First-principles data

| Formula | Symmetry | Case | expt. | Theory | Result |
|---|---|---|---|---|---|
| AlAs | F-43m, No. 216 | on the lattice of AlP | unstrained AlAs (F-43m): smallest direct gap 3.0 eV (approximate) | rev-vdW-DF2 | calculated lowest direct bandgap 2.777 eV |
| Cd<sub>3</sub>S<sub>2</sub>Se | I-4m2, No. 119 | - | - | PBEsol+D3 | hole effective mass (harmonic mean over directions) 0.256 m₀ |
| Mo2CSi | P-6m2 | - | - | GGA-PBE | average DOS within approximately ±0.2 eV of the Fermi level 0.399 states/eV per atom; ⟨v<sub>F</sub>⟩ 4.193 10⁵ m/s |
| half-Heusler ScNiBi | F-43m, No. 216 | - | - | GGA-PBEsol | polycrystalline Poisson's ratio ν (Hill average) 0.252; polycrystalline longitudinal sound velocity 4.524 km/s; polycrystalline shear wave velocity 2.604 km/s; θ<sub>D</sub> from elastic constants 319.7 K |
| zincblende ZnS | - | -0.8% biaxial strain in the (001) plane | - | Stillinger-Weber (force field) | energy difference ΔE with respect to the unstrained lattice 0.731 meV/atom; average in-plane normal stress (+ tensile, − compressive) -0.765 GPa |
| Na2O | Fm-3m | - | - | PBEsol+SOC | m<sub>e</sub>* 0.32 m₀ |
| Ta | Im-3m | - | bulk modulus 192 GPa (bcc, single crystal, 300 K, adiabatic) | GGA-PBEsol | bulk modulus K 208 GPa |
| ordered Mg<sub>0.5</sub>Hg<sub>0.5</sub>S | P-4m2, No. 115 | -1% uniaxial strain along [001] | - | PBE+D3(BJ) | m<sub>e</sub>* 0.15 m₀ |
| β1-Ni<sub>3</sub>Si | - | +0.8% uniaxial strain along [111] | - | GGA-PBEsol | cell volume per atom 10.4 Å³/atom |
| O1-LiTiS<sub>2</sub> | - | +1.6% biaxial strain in the (11-20) plane | - | r²SCAN | average DOS within approximately ±0.2 eV of the Fermi level 0.549 states/eV per atom; ⟨v<sub>F</sub>⟩ 3.491 10⁵ m/s; Drude plasma energy ħω_p averaged over directions 3.646 eV; ρ<sub>0λ</sub> averaged over transport directions 15.11 10⁻¹⁶ Ω m²; energy difference ΔE with respect to the unstrained lattice 3.871 meV/atom; average in-plane normal stress (+ tensile, − compressive) 2.347 GPa |
| ZrW<sub>2</sub> | Fd-3m, No. 227 | -1% biaxial strain in the (110) plane | - | MACE-MPA-0 (machine-learned potential) | energy difference ΔE with respect to the unstrained lattice 4.366 meV/atom; average in-plane normal stress (+ tensile, − compressive) -3.743 GPa |
| 3C-SiC | F-43m | at 9 GPa | SiC (3C, F-43m) at ambient pressure: hole mass 0.45 m_e | GLLB-SC | hole effective mass (harmonic mean over directions) 0.520 m₀ |